{"formula": "Pd2Si", "sg": "P-62m", "case": "palladium atoms randomly occupying silicon lattice sites, 12.2 per 100 lattice sites, or 37% of the Si sites", "xc": "r2SCAN on PBEsol geometries", "remark": "the lattice partly rebuilt itself on relaxing; a cell changed shape, which a film might not allow", "DOS at E_F [states/(eV atom)]": 0.44}
{"formula": "Ru", "sg": "P63/mmc", "case": "unsupported Ø 0.44 nm nanowire with [2-1-10] axial orientation, made, 3 atoms per repeat", "xc": "RPBE on rescaled r2SCAN geometries", "DOS at E_F [states/(eV atom)]": 1.25}
{"formula": "W2N", "sg": "I41/amd", "case": "random distribution of nitrogen vacancies, 12.0 per 100 lattice sites, or 36% of the N sites", "xc": "LDA on PBEsol geometries", "DOS at E_F [states/(eV atom)]": 0.54}
{"formula": "MoSi2", "sg": "I4/mmm", "case": "site-exchange disorder, long-range order parameter 0.50, where 1 is ordered and 0 random", "xc": "LDA on PBEsol geometries", "remark": "run without spin, though such a defect may be magnetic; the lattice partly rebuilt itself on relaxing; a cell changed shape, which a film might not allow", "DOS at E_F [states/(eV atom)]": 0.38, "total energy per atom referenced to the perfect lattice [eV atom⁻¹]": 0.437}